Simulation summary

| Crystal | Case | Theory | Remark | Complement of the specularity parameter, 1 - p (0 for specular scattering) | (ρ − ρ_bulk)·d per surface of a thick film [μΩ cm nm] | σd (diffuse scattering, per defect) [Å²] | Δ(ρt)/nd with nd in nm⁻² (clean surface as reference) [μΩ cm nm] |
|---|---|---|---|---|---|---|---|
| Al/Ir(111) (fcc) with one Al adatom per cell | 102 Å² surface supercell | r2SCAN + Boltzmann transport | this method missed its lab check | 0.676 | 3.96 | 17.4 | 1.02 |
| Ti/Al(111) (fcc) with one Ti adatom per cell | 111 Å² surface supercell | r2SCAN + Boltzmann transport | this method missed its lab check | 0.701 | 6.64 | 24.8 | 2.35 |